Calculated properties

aqueous-phase H₂O₂ oxidation of the Ge-Ge bond in a Ge(GeH₃)(SiH₃)(OH)-GeH₃ cluster representing SiGe, +3 explicit H2O, 1 M etchant, 1-step oxidation | r²SCAN-D4/SMD//B3LYP-D4 (remark: this method missed its lab check; another saddle is lower in this method; a lower path may exist; ωB97M-V's barriers for Ge and SiGe are far above those from measured etch rates) | Gibbs free energy barrier at 25 °C (largest rise from the reactants or any preceding minimum) 108.9 kJ mol⁻¹ | log10(k_Eyring/s⁻¹) per bond at 25 °C with 1 mol/L etchant -6.3
MoBr₄* → MoBr₃* + Br* on Mo(110) precovered with 14.3 Al/nm², 1.12 nm² surface supercell | rev-vdW-DF2 (remark: this method missed its lab check on clean surfaces' barriers; it may split as it lands) | energy barrier for the surface reaction from the adsorbed initial state 0.19 eV
HfN (space group #225), Fe interstitial | RPBE on r²SCAN geometries (remark: not checked against measurements; it pushes an atom of N off its site) | solution energy of Fe relative to bulk Fe 6.85 eV
NZr (space group #225), Br interstitial, lowest-energy site, kick-out configuration: Br on N site with the N atom ejected, Br coordinated by 4 N and 6 Zr, host N off lattice sites | r2SCAN meta-GGA | minimum Br-N distance 2.38 Å | minimum Br-Zr distance 2.47 Å | off-center displacement of Br from the vacancy at the nearest ideal N site 0.35 Å